Computed values

We ran GGA-PBEsol on TcReB4 (C2/m) and found that its shortest Re–X distance (X in the first shell) is 2.219 angstrom and its longest center-to-vertex distance in the Re coordination polyhedron is 2.245 angstrom.